Task: estimate the DFT-PBEsol result for a Mn atom occupying a Sc lattice site in Sc6MoO12 (space group R-3) (1-in-18 replacement).
Answer: ΔE_sub 5.22 eV

Q: What does DFT-HSE06 give for the (110) surface of Y8IrZn2 (space group C2/m) (4.8 Å thick film)?
A: The DOS near EF (about ±0.2 eV) is 0.820 states/eV per atom.

Q: What does DFT-r2SCAN give for a N atom occupying a C lattice site in Si4CGe3 (space group Pmm2) (1-in-4 replacement)?
A: The a is 3.766 Å, the unit cell dimension b is 7.432 Å, the unit cell dimension c is 5.178 Å, the ⟨dNN⟩ (dopant site, 4-fold coordination) is 2.151 Å and the atomic volume change ΔΩ/Ω0 is 0.544 %.

Q: What does SG4 give for the (10-11) surface of Ni2AuSn2Sb2 (space group R-3m) (7.3 Å thick film) (remark: doubtful: it includes the strain energy of another functional's geometry)?
A: The surface energy γ is 0.74 J/m^2.

Task: estimate the DFT-r2SCAN result for Cd substituting for Zn in Ag2ZnF5 (space group Cc) (1 in 4).
Answer: ΔE_sub 0.34 eV

Q: What does r2SCAN+rVV10 give for the (100) surface of BaCoSi2 (space group Pmmn) (5.8 Å thick film)?
A: The E_vac − EF is 3.12 eV.

Task: estimate the DFT-HSE06 result for a neutral B vacancy in Cr3B2 (space group P4/mbm) (30-atom simulation cell).
Answer: DOS near EF (about ±0.4 eV) 0.434 states/eV per atom

Task: estimate the DFT (LDA) result for a neutral H interstitial defect in CsLaPbF6 (space group P3) (27-atom simulation cell) (remark: doubtful).
Answer: cell spin magnetic moment 0.000 μB and maximum site-projected spin moment 0.000 μB